| crystal | space group | case | functional | remark | result |
|---|---|---|---|---|---|
| ReNi5 | Cmmm, orthorhombic | - | MACE-MPA-0 (machine-learned potential) | - | bulk modulus 231 GPa |
| Ru2GaAl | P4/mmm | - | MACE-MPA-0 (machine-learned potential) | - | volume 13.8 Å³ per atom |
| A7 antimony | - | (11-20) biaxial strain, ε = +1% | r2SCAN | - | strain normal to the (11-20) plane -0.550 % |
| Ti2MoPd | P4/mmm, tetragonal | - | LDA | - | formation energy -0.47 eV per atom |
| AgNi2AlO4 | I-42m, tetragonal | (110) biaxial strain, ε = +2.4% | HSE03 | - | net magnetic moment 0.50 μB per atom |
| MnHfF6 | R-3, rhombohedral | - | HSE06 | - | net magnetic moment 0.62 μB per atom |
| ZnNiP | I4/mmm, tetragonal | - | PBEsol | - | density of states within about 0.2 eV of the Fermi level 0.239 states/eV per atom; shear modulus (Hill average) 61.62 GPa; Young's modulus (Hill average) 161.8 GPa; elastic constant C11 223.2 GPa; elastic constant C12 86.75 GPa; elastic constant C13 99.06 GPa |
| KAgZrF6 | P312, trigonal | under 10 GPa | r2SCAN | without LO-TO splitting | highest zone-center phonon frequency 608 cm⁻¹ |